Simulation summary

compound & case & method & remark & result \\
\hline
a-Zn$_2$SiO$_4$ & reaction Si-O + CH3OH → Si-OCH3 + H-O of one molecule with one Si-O bond, attack at Si with 4 O nearest neighbors, breaking a typical 1.65 Å bond to O, which has 1 Si and 2 Zn neighbors and bond angles of 90° and 161° with that bond & r²SCAN+rVV10 & a learned potential made the glass & theoretical HOMO–LUMO gap at Γ of the initial molecule-free cell 2.72 eV; theoretical zone-center band gap of the supercell with the intact molecule next to the reaction site 2.90 eV \\
a-GeSe & reaction Ge-Ge + H2 → Ge-H + H-Ge of one molecule with one Ge-Ge bond, at one 2.52 Å bond picked as typical, with the attacked Ge bonded to 4 Ge, and the leaving Ge to 2 Se and 2 Ge at angles of 85°, 114° and 120° to the bond & r²SCAN+rVV10 & a learned potential made the glass; the highest of 3 saddles & theoretical transition-state band gap at Γ 0.90 eV \\